Calculated properties

[r2SCAN ΔSCF on r2SCAN+rVV10 geometries] Ir(111), with a quarter layer of O in fcc hollows (2×2), surface Ir atom (bonded to 9 Ir, and to C of the adsorbate; 1.3 Å below the adsorbate-free surface's top heavy atom; one of 3 alike) beside reacted hexafluorobutadiene (split into F (on Ir) and C4F5 (on Ir and O)), coverage 0.98 per nm² (remark: its lab check passed, but had no case like this; other products may be lower): core-level Ir 4f7/2 binding energy (from the Fermi level, calibrated to one measured line) = 60.72 eV, core-level Ir 4f7/2 binding-energy shift (relative to the substrate's own line) = -0.09 eV, initial-state part of the Ir 4f7/2 shift (relative to the substrate's own line) = -0.28 eV, final-state (screening) part of the Ir 4f7/2 shift (relative to the substrate's own line) = 0.19 eV